With r²SCAN, we obtain for the (11-20) surface of AlB2-type YB2 (P6/mmm) (11.5 Å film) a nearest-neighbor distance averaged over all atoms of 2.073 angstrom, a film thickness t from the outermost nuclear positions of 10.19 angstrom and a minimum nearest-neighbour distance of 1.633 angstrom. Calculations on Ti2CN(10-10) (R-3m, #166) (5.2 Å slab) with LDA (remark: doubtful: it includes the strain energy of another functional's geometry) yield a surface formation energy of 4.1 J m⁻². Calculations on a 2D sheet of ReNa2I3Br3 with MACE-MPA-0 (machine-learned potential) (remark: doubtful: the cell and its end members may not have kept one structure) yield a ΔE_mix vs. isostructural 2D Na2ReI6 and 2D Na2ReBr6 of -1.090 meV per atom. With GGA-PBE, we obtain for the (100) surface of SnSi2Ge3 (Pmn21) (8.2 Å film, hydrogen-capped) a conduction band minimum below the vacuum level of 3.4 eV.